Simulation summary

With optB88-vdW//rev-vdW-DF2, we obtain for the reaction Si2H6* + Br* → SiH3SiH2* + HBr* on Si-terminated C54-TiSi2(111) precovered with 8.8 Br per nm² (1.36 nm² cell) (remark: the same calculation in rev-vdW-DF2 missed its lab check on clean surfaces' barriers; the surface itself rearranges; the layer has a lower arrangement that the search missed; the barrier may be too high, as the path starts above the reactants' lowest state; the layer rearranges into a lower form than its reference; the search may have missed a lower arrangement of the layer; may include a further rebuilding of the surface; the layer is metastable) a transition-state energy relative to the separately adsorbed reactants of 2.24 eV.
Calculations on the reaction Ir(acac)3* + O* → Ir(acac)2* + CH3C(O)2CHC(CH3)O* on Ir(211) (acac: acetylacetonate) with rev-vdW-DF2 (remark: this method missed its lab check; the path may rise further; only an estimate, as no saddle converged; further bonds break past the saddle) yield a transition-state energy relative to the separately adsorbed reactants of 2.28 eV.
With r2SCAN+rVV10//rev-vdW-DF2, we obtain for the reaction between adsorbed NH$_{3}$ and one iodine adatom giving surface-bound NH$_{2}$ and HI on the Si-terminated (011) face of MnP-structured RhSi (axes chosen so that b < a < c) (remark: the same calculation in rev-vdW-DF2 missed its lab check) a transition-state energy relative to the separately adsorbed reactants of 1.51 eV.
With rev-vdW-DF2, we obtain for the dehydrogenation of HCOOH* to HCOO* by adsorbed N,N'-dimethylacetamidinate to form the adsorbed amidine on Cu(111) (HMe-amd: N,N'-dimethylacetamidine, Me-amd: N,N'-dimethylacetamidinate) (remark: this method missed its lab check; the top lies below the separated reactants or products) a transition-state energy relative to the separately adsorbed reactants of -0.01 eV.
With rev-vdW-DF2, we obtain for CH$_{2}$C(O)CHCHC(CC)CC* + O* -> CH$_{2}$C(O)CHCC(CC)CC* + OH* on Ru (10-11) (remark: this method missed its lab check) a transition-state energy relative to the separately adsorbed reactants of 2.11 eV.
Calculations on the reaction CH3CH2OH* + F* → CH3CH2O* + HF* on W(110) with optB88-vdW//rev-vdW-DF2 (remark: the same calculation in rev-vdW-DF2 missed its lab check; a lower minimum lies just before the saddle) yield a transition-state energy relative to the separately adsorbed reactants of 0.38 eV.
With optB88-vdW//rev-vdW-DF2, we obtain for the elementary step Al(CH$_{3}$CH(CH$_{2}$)CH$_{3}$)3Cl* + ScCl$_{2}$* → Al(CH$_{3}$CH(CH$_{2}$)CH$_{3}$)2Cl* + Sc(CH$_{3}$CH(CH$_{2}$)CH$_{3}$)Cl$_{2}$* on the mixed Al/Sc termination of Al$_{3}$Sc(111) (remark: the same calculation in rev-vdW-DF2 missed its lab check; the saddle is only one stage's, and another may be higher; DFT didn't follow the whole path) a transition-state energy relative to the separately adsorbed reactants of 0.38 eV.
With optB88-vdW//rev-vdW-DF2, we obtain for the reaction Mo(Cp)* + O* → Mo(cyclo[CCHCHCHCH])* + OH* on Mo(111) (remark: the same calculation in rev-vdW-DF2 missed its lab check) a transition-state energy relative to the separately adsorbed reactants of 1.45 eV.
Calculations on Pt(CH$_{3}$)* + O* -> Pt(CH$_{2}$)* + OH* on Pt (111) with r2SCAN+rVV10//rev-vdW-DF2 (remark: the same calculation in rev-vdW-DF2 missed its lab check) yield a transition-state energy relative to the separately adsorbed reactants of 1.61 eV.
With r2SCAN+rVV10//rev-vdW-DF2, we obtain for *RhCl3 + *Si → *RhCl2 + *SiCl on Rh(111) (remark: the same calculation in rev-vdW-DF2 missed its lab check; the barrier may be too low, as DFT didn't follow the whole path; the slab's lower magnetic state isn't used) a transition-state energy relative to the separately adsorbed reactants of 0.26 eV.
Calculations on the reaction Si2H6* + Cl* → SiH3SiH2* + HCl* on Sc/Si-terminated ScSi(010) (axes c < a < b) with r2SCAN+rVV10//rev-vdW-DF2 (remark: the same calculation in rev-vdW-DF2 missed its lab check; the program warned about an electronic state; a reactant or product has no intact minimum) yield a transition-state energy relative to the separately adsorbed reactants of 2.95 eV.
Calculations on the reaction AlH$_{3}$Cl* + Rh(CO)$_{2}$* → RhH(CO)$_{2}$* + AlH$_{2}$Cl* on the Al/Rh-terminated RhAl(110) surface with rev-vdW-DF2 (remark: this method missed its lab check; the saddle has no imaginary mode on a rigid slab) yield a transition-state energy relative to the separately adsorbed reactants of 1.09 eV.
Calculations on the reaction Mo((CH3)3CN)2(N(CH3)2)2(NH)* + H* → Mo((CH3)3CN)2(N(CH3)2)(NH)* + HN(CH3)2* on Mo/N-terminated β-Mo2N(001) with r2SCAN+rVV10//rev-vdW-DF2 (remark: the same calculation in rev-vdW-DF2 missed its lab check) yield a transition-state energy relative to the separately adsorbed reactants of 1.84 eV.
With r2SCAN+rVV10//rev-vdW-DF2, we obtain for the reaction Co(tmeda)Cl2* + H* → Co(tmeda)Cl* + HCl* on Al/Co-terminated CoAl(110) (tmeda: tetramethylethylenediamine) (remark: the same calculation in rev-vdW-DF2 missed its lab check; the energy of spin polarization is rev-vdW-DF2's; may be too high, as its change with spin is borrowed; only an estimate, as no saddle converged; the slab's lower magnetic state isn't used) a transition-state energy relative to the separately adsorbed reactants of 1.29 eV.
With RPBE//rev-vdW-DF2, we obtain for the reaction SiF* + H* → HF* + Si* on Ru/Si-terminated CsCl-type RuSi(110) a transition-state energy relative to the separately adsorbed reactants of 2.09 eV.
With rev-vdW-DF2, we obtain for Ti(N(CH$_{3}$)$_{2}$)(NH)(ad) + H(ad) → Ti(NH)(ad) + HN(CH$_{3}$)$_{2}$(ad) (TiN(100) slab, N/Ti termination) (remark: this method missed its lab check; the saddle is only one stage's, and another may be higher; DFT didn't follow the whole path) a transition-state energy relative to the separately adsorbed reactants of 1.43 eV.